Relaxed structures from a DFT study of the aqueous cleavage of the Si-Si bond of SiF2-Si on an edge of a ten-atom cage cut from silicon and capped with H, as on a (100) face (a cluster model of silicon) by HF; 3 further explicit waters

They can include metastable forms and fragments. Learned potentials proposed many of the starting structures.

The products' complex (3 F, 21 H, 3 O and 10 Si atoms, singlet), relaxed in B3LYP-D4 in a continuum of water:
37
pbc="F F F"
F -1.411 -0.655 -2.631
Si -1.397 -1.201 -1.086
F 0.074 -0.389 -0.77
Si -2.433 0.035 0.606
Si -1.247 -0.078 2.625
Si 0.779 1.106 2.637
Si 0.447 3.329 1.977
Si -0.467 3.346 -0.18
Si -2.55 2.268 -0.11
Si 1.044 2.432 -1.736
Si 2.713 1.024 -0.86
Si 2.421 0.106 1.287
F -2.772 -2.16 -1.363
O 2.011 -3.004 -1.167
O -0.499 -2.685 -0.947
O -1.519 -5.002 -1.283
H -3.826 -0.432 0.862
H -0.975 -1.501 2.977
H -2.107 0.48 3.708
H 1.289 1.086 4.041
H -0.473 4.019 2.925
H 1.747 4.058 1.996
H -0.717 4.763 -0.585
H -3.424 3.038 0.821
H -3.187 2.329 -1.457
H 0.307 1.748 -2.83
H 1.743 3.594 -2.361
H 3.971 1.828 -0.811
H 2.166 -1.357 1.199
H 3.719 0.26 2.007
H 2.399 -2.356 -1.78
H 2.462 -2.84 -0.322
H 0.529 -2.749 -1.002
H -0.931 -3.605 -1.099
H 2.965 -0.084 -1.826
H -0.827 -5.681 -1.35
H -2.02 -5.072 -2.113
